Computed values

Calculations on fluorite ThO2 with r2SCAN yield a cohesive energy per atom of 8.05 eV atom⁻¹. When it is measured, the cohesive energy is 7.95 eV per atom (cubic, atomization enthalpy at 298 K, thermochemical cycle). With PBE, we obtain for scheelite-type SrMoO4 (space group I41/a) a calculated minimum direct energy gap of 3.72 eV.